Within PBEsol, substitutional niobium on the tungsten site in a sheet of WTe2 (substitution level 1/12) (remark: doubtful) is found to have a substitution energy of -1.04 eV.

Within r2SCAN, substitutional antimony on the germanium site in GeSi3C3Sn (P3m1, No. 156) (substitution level 1/4) (remark: doubtful: it includes the strain energy of another functional's geometry) is found to have a substitution energy of 1.89 eV.

Within LDA, P substituting for Si (site 1 of 3) in GeSi3 (P-6m2) (1 in 24) (remark: doubtful: it includes the strain energy of another functional's geometry) is found to have a substitution energy of 0.12 eV.

Within MACE-MPA-0 (machine-learned potential), Ge substituting for Ga in ScGaN2 (R-3m) (1 in 7) is found to have a substitution energy of 1.52 eV.

Within LDA, substitutional gallium on the germanium site in Li2PbGeS4 (I-42m, No. 121) (substitution level 1/4) (remark: doubtful: it includes the strain energy of another functional's geometry) is found to have a substitution energy of 0.36 eV.

Within LDA, Sb substituting for Te (site 1 of 5) in Mo4S3Te5 (P3m1) (1 in 15) (remark: doubtful: it includes the strain energy of another functional's geometry) is found to have a substitution energy of 0.67 eV.

Substitutional copper on the manganese site in MnNiGa (P63/mmc, No. 194) (substitution level 1/12) was studied in LDA (remark: doubtful: it includes the strain energy of another functional's geometry), where its substitution energy equals -0.05 eV.

Substitutional arsenic on the sulfur site (site 1 of 5) in Hf2Sn2Se3S5 (P1, No. 1) (substitution level 1/10) was studied in PBE (remark: doubtful: it includes the strain energy of another functional's geometry), where its substitution energy equals 2.63 eV.